Calculated properties

gaseous Ru(CH3N(CH3)NH)F4 by PW6B95-D3(BJ)//ωB97X-D3(BJ) (remark: the quartet is spin-contaminated, so the true gap may be twice this; spin-contaminated; a ground state's spin is unsure) -> energy of the quartet relative to the doublet 13.5 kJ/mol